First-principles data

We ran DFT-r2SCAN on Fe migration by the vacancy mechanism in TiC (Fm-3m) (on Ti's site, paired with a vacancy of Ti) and found that its Q_B(Fe, TS) from Bader charge analysis is 0.95 e, its μ(Fe) at the transition state is 2.12 μ_B, its transition-state relaxation volume is 7.0 Å3 and its minimum Fe-C distance at the transition state is 1.87 Å.

We ran r2SCAN on r2SCAN+rVV10 geometries on a Fe atom (in CHFeO2; bonded to 2 O, and to 2 O of the surface) of the adsorbed product of the step O-Fe(C5H5)* + HCOOH → O-Fe(O2CH)* + CpH (earlier: FeCp2 binds at O-H and loses Cp as CpH) on hydroxylated α-cristobalite SiO2(101) (single silanols, 4.9 OH/nm²) (areal coverage of 0.61 per square nanometer) (remark: the product may have lower forms) and found that its Q_Bader of Fe (ground state) is 1.40 e and its ground-state spin moment on the iron atom is 3.50 μ_B.